Within DFT-PBEsol, Pb2SbNbTe6 (P-3m1, trigonal) is found to have a density of 6.948 g/cm³, a mean distance to the nearest neighbour of 2.898 Å, a lattice constant a of 7.458 Å, a lattice constant c of 6.919 Å and a mean distance from the Pb site to its 12 nearest neighbours of 3.797 Å.
Zn2Cd5O7 (C2/m, monoclinic) was studied in SevenNet-l3i5 (machine-learned potential), where its energy of formation equals -1.1 eV per atom.
Within DFT (LDA), ZnMgAsI (P3m1, trigonal) is found to have a lowest optical phonon at the zone centre (negative if imaginary) of 26.42 cm⁻¹.
SnMn7O12 (R-3, rhombohedral) was studied in PBE+U, where its net moment equals 1.4 μB per atom.